Q: What does TASK give for SrCaSe₄ (P4/nbm, no. 125)?
A: The hole conductivity effective mass (directional harmonic mean) is 0.448 m_e and the optical transition energy (median) is 6.268 eV.

Q: What does DFT-r2SCAN give for LaAlSiO (P6₃mc, no. 186)?
A: The hole conductivity effective mass (directional harmonic mean) is 0.609 m_e.

Task: estimate the DFT-PBEsol result for Mg₃Zn₃S₅Se (P1, no. 1) (uniaxial ε_[100] = +2.4%, ε⊥ = 0).
Answer: hole conductivity effective mass (directional harmonic mean) 0.517 m_e, E_strained − E_unstrained 3.455 meV/atom and applied uniaxial stress (σ > 0 for tension) 2.291 GPa

Q: What does DFT-PBEsol give for Ag2PbSiSe2Te2 (C2)?
A: The hole conductivity effective mass (directional harmonic mean) is 0.564 m_e.

Q: What does DFT-PBEsol give for BaMgYTaO₆ (F4̄3m, no. 216)?
A: The hole conductivity effective mass (directional harmonic mean) is 1.220 m_e.

Q: What does DFT (LDA) give for NaCaSbCl6 (P312) (remark: doubtful)?
A: The hole conductivity effective mass (directional harmonic mean) is 1.605 m_e.

Task: estimate the DFT-HSE06 result for RuAgF6 (R-3) (-1.2% uniaxial strain along [0001]) (remark: doubtful).
Answer: hole conductivity effective mass (directional harmonic mean) 2.057 m_e

Task: estimate the DFT-r2SCAN result for CaZnPH (P6₃mc, no. 186).
Answer: hole conductivity effective mass (directional harmonic mean) 0.415 m_e

Q: What does BEEF-vdW give for AlGeTaO₆ (P4₂nm, no. 102) (+1% axial strain in the [001] direction)?
A: The hole conductivity effective mass (directional harmonic mean) is 1.683 m_e.

Q: What does DFT-PBEsol give for Ca₂NF (Fd3̄m, no. 227) (remark: doubtful)?
A: The hole conductivity effective mass (directional harmonic mean) is 2.930 m_e.

Q: What does rev-vdW-DF2 give for Ag₂N₂C₂SO (Pm, no. 6)?
A: The hole conductivity effective mass (directional harmonic mean) is 0.815 m_e, the arithmetic mean of the Voigt and Reuss shear moduli is 4.21 GPa, the VRH-averaged elastic modulus E is 11.57 GPa, the Hill-averaged Poisson ratio is 0.374 and the longitudinal wave speed cL in a polycrystal is 2.346 km s⁻¹.

Q: What does DFT-r2SCAN give for Na₂SnBrI₃ (I4mm, no. 107)?
A: The hole conductivity effective mass (directional harmonic mean) is 0.142 m_e.

Task: estimate the mBJ result for CH4N2Se (Pnma) (on the lattice of CH4N2S) (remark: doubtful).
Answer: hole conductivity effective mass (directional harmonic mean) 1.293 m_e

Q: What does DFT-r2SCAN give for Mg₈TiSi₃O₁₆ (Pm, no. 6)?
A: The hole conductivity effective mass (directional harmonic mean) is 2.126 m_e.

Task: estimate the DFT (LDA) result for SiH₃F (P2₁/c, no. 14) (under +0.75% shear between [001] and [010]) (remark: doubtful).
Answer: hole conductivity effective mass (directional harmonic mean) 2.385 m_e

Q: What does DFT-r2SCAN give for BeCdSnO4 (P-421m)?
A: The hole conductivity effective mass (directional harmonic mean) is 0.738 m_e and the energy per atom referenced to the I4̄ atomic arrangement is 137.5 meV/atom.